Computed values

formula, functional, remark, result
amorphous (Ta₂O₅)₀.₅₇(Bi₂O₃)₀.₄₃, r2SCAN+rVV10, a learned potential made the glass, density (d) 8.286 g cm⁻³; Young's modulus E 69.7 GPa; average cation coordination number 5.78; mean bond length ⟨d⟩ 2.132 Å; formation energy relative to the pure elements -2.46 eV per atom
amorphous (PbO)₀.₅₂₆(BaO)₀.₄₂₁(Bi₂O₃)₀.₀₅₃, r2SCAN+rVV10, a learned potential made the glass, density (d) 6.960 g cm⁻³; Young's modulus E 29.4 GPa; average cation coordination number 4.29; mean bond length ⟨d⟩ 2.472 Å; formation energy relative to the pure elements -1.85 eV per atom
amorphous Ca₇₀La₃₀ (at.%), r2SCAN, a learned potential made the glass, density (d) 2.780 g cm⁻³; average coordination number Z 12.4; mean bond length ⟨d⟩ 3.895 Å; formation energy relative to the pure elements 0.107 eV per atom
amorphous Fe₅₆Co₂₄P₁₃C₇ (at.%), r2SCAN, a learned potential made the glass, density (d) 7.463 g cm⁻³; average coordination number Z 12.0; mean bond length ⟨d⟩ 2.522 Å; formation energy relative to the pure elements 0.0165 eV per atom
amorphous (ZnO)₀.₆₆₇(Ga₂O₃)₀.₁₇₃(Al₂O₃)₀.₁₆, r2SCAN+rVV10, a learned potential made the glass, density (d) 4.748 g cm⁻³; Young's modulus E 101 GPa; average cation coordination number 4.23; mean bond length ⟨d⟩ 1.906 Å; formation energy relative to the pure elements -2.12 eV per atom
amorphous Si₀.₅₄Y₀.₄B₀.₀₆O₀.₉₇₉N₀.₅₂₇, r2SCAN+rVV10, a learned potential made the glass, density (d) 3.804 g cm⁻³; Young's modulus E 119 GPa; average cation coordination number 4.85; mean bond length ⟨d⟩ 2.012 Å; formation energy relative to the pure elements -2.62 eV per atom
amorphous (MgO)₀.₄₂₁(SiO₂)₀.₄₀₉(Al₂O₃)₀.₁₇, a learned potential, -, mass per unit volume 2.680 g cm⁻³; number density 80.03 atoms/nm³; average cation coordination number 4.351
amorphous SiO₀.₇₆₂N₀.₈₂₅, r2SCAN+rVV10, a learned potential made the glass, density (d) 2.748 g cm⁻³; Young's modulus E 165 GPa; average cation coordination number 3.99; mean bond length ⟨d⟩ 1.694 Å; formation energy relative to the pure elements -1.86 eV per atom
amorphous Ge₂₉Si₂₀Te₂₇Se₂₄ (at.%), r2SCAN+rVV10, a learned potential made the glass, density (d) 4.498 g cm⁻³; Young's modulus E 27.1 GPa; average coordination number Z 2.96; mean bond length ⟨d⟩ 2.508 Å; formation energy relative to the pure elements -0.0604 eV per atom
amorphous Ge₁₈Si₂₀S₆₂ (at.%), a learned potential, -, mass per unit volume 2.182 g cm⁻³; number density 34.06 atoms/nm³; MCN 2.715
amorphous (La₂O₃)₀.₆(Ta₂O₅)₀.₄, r2SCAN+rVV10, a learned potential made the glass, density (d) 6.995 g cm⁻³; Young's modulus E 86.2 GPa; average cation coordination number 6.65; mean bond length ⟨d⟩ 2.326 Å; formation energy relative to the pure elements -3.51 eV per atom
amorphous Zn78W17Si5 oxide, r2SCAN+rVV10, a learned potential made the glass, density (d) 5.815 g cm⁻³; Young's modulus E 75.7 GPa; average cation coordination number 4.45; mean bond length ⟨d⟩ 1.945 Å; formation energy relative to the pure elements -1.86 eV per atom
amorphous Si₀.₆₄La₀.₃₆O₁.₃₂₄N₀.₃₃₁, a learned potential, -, mass per unit volume 4.125 g cm⁻³; number density 70.31 atoms/nm³; average cation coordination number 5.142
amorphous Si₀.₅La₀.₃₉Zr₀.₁₁O₁.₃₁₃N₀.₃₂₈, r2SCAN+rVV10, a learned potential made the glass, density (d) 4.667 g cm⁻³; Young's modulus E 92.5 GPa; average cation coordination number 5.50; mean bond length ⟨d⟩ 2.174 Å; formation energy relative to the pure elements -2.99 eV per atom
amorphous Si₈Te₅₂S₄₀ (at.%), r2SCAN+rVV10, a learned potential made the glass, density (d) 4.300 g cm⁻³; Young's modulus E 17.8 GPa; average coordination number Z 2.28; mean bond length ⟨d⟩ 2.483 Å; formation energy relative to the pure elements -0.0483 eV per atom
amorphous (SiO₂)₀.₆₆₇(K₂O)₀.₂(P₂O₅)₀.₀₉₃(Na₂O)₀.₀₄, r2SCAN+rVV10, a learned potential made the glass, density (d) 2.327 g cm⁻³; Young's modulus E 38.5 GPa; average cation coordination number 4.80; mean bond length ⟨d⟩ 2.147 Å; formation energy relative to the pure elements -2.73 eV per atom
amorphous Ge25Ga13Se62, r2SCAN+rVV10, a learned potential made the glass, density (d) 4.482 g cm⁻³; Young's modulus E 24.5 GPa; average coordination number Z 2.87; mean bond length ⟨d⟩ 2.406 Å; formation energy relative to the pure elements -0.325 eV per atom
amorphous Si68Al19Zr13 oxynitride with 60% N, r2SCAN+rVV10, a learned potential made the glass, density (d) 3.262 g cm⁻³; Young's modulus E 170 GPa; average cation coordination number 4.27; mean bond length ⟨d⟩ 1.813 Å; formation energy relative to the pure elements -1.89 eV per atom
amorphous Ge₁₀Se₅₀S₄₀ (at.%), r2SCAN+rVV10, a learned potential made the glass, density (d) 3.349 g cm⁻³; Young's modulus E 11.0 GPa; average coordination number Z 2.20; mean bond length ⟨d⟩ 2.263 Å; formation energy relative to the pure elements -0.000847 eV per atom
amorphous Fe₇₅Co₁₅B₁₀ (at.%), r2SCAN, a learned potential made the glass, density (d) 7.669 g cm⁻³; average coordination number Z 12.4; mean bond length ⟨d⟩ 2.520 Å; formation energy relative to the pure elements 0.0684 eV per atom
amorphous Fe₆₀Mo₁₅Co₁₄B₁₁ (at.%), r2SCAN, a learned potential made the glass, density (d) 8.148 g cm⁻³; average coordination number Z 12.5; mean bond length ⟨d⟩ 2.564 Å; formation energy relative to the pure elements 0.141 eV per atom
amorphous Ca₆₅Zr₂₁Ti₉Pd₅ (at.%), r2SCAN, a learned potential made the glass, density (d) 2.614 g cm⁻³; average coordination number Z 12.1; mean bond length ⟨d⟩ 3.620 Å; formation energy relative to the pure elements 0.102 eV per atom
amorphous La₀.₆Hf₀.₄O₁.₀₃₅N₀.₄₄₃, r2SCAN+rVV10, a learned potential made the glass, density (d) 7.415 g cm⁻³; Young's modulus E 92.9 GPa; average cation coordination number 6.01; mean bond length ⟨d⟩ 2.361 Å; formation energy relative to the pure elements -3.04 eV per atom
amorphous (SnO₂)₀.₈(ZnO)₀.₂, r2SCAN+rVV10, a learned potential made the glass, density (d) 6.489 g cm⁻³; Young's modulus E 120 GPa; average cation coordination number 5.61; mean bond length ⟨d⟩ 2.058 Å; formation energy relative to the pure elements -1.72 eV per atom
amorphous Fe₅₅Cu₇Zr₇B₃₁ (at.%), r2SCAN, a learned potential made the glass, density (d) 7.112 g cm⁻³; average coordination number Z 11.7; mean bond length ⟨d⟩ 2.449 Å; formation energy relative to the pure elements -0.0539 eV per atom
amorphous La50Hf38Bi12 oxide, r2SCAN+rVV10, a learned potential made the glass, density (d) 7.636 g cm⁻³; Young's modulus E 93.0 GPa; average cation coordination number 6.27; mean bond length ⟨d⟩ 2.320 Å; formation energy relative to the pure elements -3.47 eV per atom
amorphous Si₁₃Sb₅₆S₃₁ (at.%), r2SCAN+rVV10, a learned potential made the glass, density (d) 4.510 g cm⁻³; Young's modulus E 25.0 GPa; average coordination number Z 2.87; mean bond length ⟨d⟩ 2.603 Å; formation energy relative to the pure elements -0.183 eV per atom
amorphous Co₇₉Ge₇B₁₄ (at.%), r2SCAN, a learned potential made the glass, density (d) 8.531 g cm⁻³; average coordination number Z 12.1; mean bond length ⟨d⟩ 2.439 Å; formation energy relative to the pure elements 0.0609 eV per atom
amorphous Ga₁₂Ge₃₃As₁₅S₄₀ (at.%), a learned potential, -, mass per unit volume 3.874 g cm⁻³; number density 41.37 atoms/nm³; MCN 3.14
amorphous Hf56Lu44 oxynitride with 50% N, r2SCAN+rVV10, a learned potential made the glass, density (d) 9.811 g cm⁻³; Young's modulus E 149 GPa; average cation coordination number 5.63; mean bond length ⟨d⟩ 2.190 Å; formation energy relative to the pure elements -2.71 eV per atom
amorphous Ge29As5Se66, r2SCAN+rVV10, a learned potential made the glass, density (d) 4.171 g cm⁻³; Young's modulus E 15.4 GPa; average coordination number Z 2.62; mean bond length ⟨d⟩ 2.385 Å; formation energy relative to the pure elements -0.183 eV per atom
amorphous Ge₁₇Te₃₃Se₅₀ (at.%), r2SCAN+rVV10, a learned potential made the glass, density (d) 4.792 g cm⁻³; Young's modulus E 17.0 GPa; average coordination number Z 2.41; mean bond length ⟨d⟩ 2.509 Å; formation energy relative to the pure elements -0.0512 eV per atom